Crystal & Space group & Case & Method & Remark & Highest phonon wavenumber at q = 0 (without LO–TO splitting) [cm^-1] \\
\hline
MgZr$_3$ & Pmmm, No. 47 & using the Zr$_3$Zn cell parameters & HSE & without LO-TO splitting & 284 \\
TaPt2SSe5 & P3m1 & +1.6% biaxial strain in the (0001) plane & r²SCAN+D3(BJ) & without LO-TO splitting & 321 \\
PtSiTi & F$\bar{4}$3m, No. 216 & - & r²SCAN & without LO-TO splitting & 295 \\
In3Ga2P3Sb2 & R3m & - & MACE-MPA-0 (machine-learned potential) & without LO-TO splitting & 329 \\
Cd$_3$MgSSeTe$_2$ & Pm, No. 6 & - & GGA-PBEsol & without LO-TO splitting & 332 \\
HgSe$_2$Te$_2$Zn$_3$ & P3m1, No. 156 & +3% strain along the [11$\bar{2}$0] axis, no transverse cell relaxation & Stillinger-Weber (force field) & without LO-TO splitting & 307 \\
AuMg$_3$Pt$_2$ & P4/mmm, No. 123 & biaxially strained by +1.5% in the (110) plane, cell otherwise fixed & r²SCAN & without LO-TO splitting & 302 \\
Cu$_4$Ni & I4/m, No. 87 & biaxially strained by +2.4% in the (001) plane, cell otherwise fixed & GGA-PBEsol & without LO-TO splitting & 224 \\
AuCl$_2$K & P6$_3$/mmc, No. 194 & - & GGA-PBEsol & without LO-TO splitting & 361 \\
CuRh$_2$W & Pmmm, No. 47 & - & GGA-PBEsol & without LO-TO splitting & 243 \\
K$_2$Li$_2$Te$_4$Zr & C222, No. 21 & - & r²SCAN & without LO-TO splitting & 375 \\
RbBrF2 & P63/mmc & - & GGA-PBEsol & without LO-TO splitting & 508 \\